Simulation summary

| Compound | Case | Method | Remark | Average bond length for the stretching mode [Å] |
|---|---|---|---|---|
| α-cristobalite SiO2(101) with 4.9 single silanols per nm² | band of the O-H stretch of hydrogen-bonded OH bonded to Ge (the lower in wavenumber of 2 such; one mode per cell) at the reacting site after the step Ge-O-H* + Hf(NMe2)4 → Ge-O-Hf(NMe2)3* + HNMe2 (earlier: GeCl4 binds at O-H and loses Cl as HCl, then H2O replaces the grafted group's Cl with OH, releasing HCl (three times)), 1.6 nm² cell | rev-vdW-DF2 | the product may have lower forms | 1.013 |